1. RbKHgP [No. 186], with the lattice vectors of RbKNaP: DFT-PBEsol average nearest-neighbor distance ⟨d_NN⟩ 3.223 Å, avg. NN distance at the Hg site (3 neighbors) 3.020 Å